First-principles data

Formula	Symmetry	System	Theory	Remark	Result
SnSi5C4Ge2	#156	+0.5% equibiaxial strain in (10-10)	rev-vdW-DF2	-	average DOS within approximately ±0.4 eV of the Fermi level 0.165 states/eV per atom
La2IrIn8	#123	+2.4% equibiaxial strain in (001)	optB88-vdW	-	average DOS within approximately ±0.4 eV of the Fermi level 0.475 states/eV per atom; strain energy 10.20 meV/atom; mean in-plane stress (negative in compression) 2.454 GPa
Hf2TiMoSi2	#11	-	DFT-PBE	-	average DOS within approximately ±0.4 eV of the Fermi level 0.582 states/eV per atom; spin polarization near the Fermi level -11.37 %; maximum spin magnetic moment on a single atom 0.322 μ_B
Ti8C5	#166	-	DFT-PBEsol	-	average DOS within approximately ±0.4 eV of the Fermi level 0.492 states/eV per atom
TiP	#187	-	LDA (VWN)	-	average DOS within approximately ±0.4 eV of the Fermi level 1.003 states/eV per atom; spin polarization near the Fermi level 0.25 %; maximum spin magnetic moment on a single atom 0.266 μ_B
W4S3Te5	#6	+1% [010] uniaxial strain	rev-vdW-DF2	-	average DOS within approximately ±0.4 eV of the Fermi level 0.285 states/eV per atom; strain energy 1.049 meV/atom; uniaxial tensile stress (negative in compression) 1.360 GPa
Y2CoIn8	#123	-	DFT-PBE	-	average DOS within approximately ±0.4 eV of the Fermi level 0.455 states/eV per atom
Zr2Pt3S2Se8	#164	ε = +3.6% along [11-20], all other strain components zero	optB88-vdW	doubtful	average DOS within approximately ±0.4 eV of the Fermi level 0.188 states/eV per atom